Calculated properties

TiSiAs in P4/nmm was studied in r²SCAN, where its bulk modulus B0 equals 134 GPa.
Within r²SCAN, TiSnGeO6 in P-31c is found to have an electron effective mass in the ab plane of 1.2 m₀ and an electron effective mass me* along the c direction of 0.89 m₀.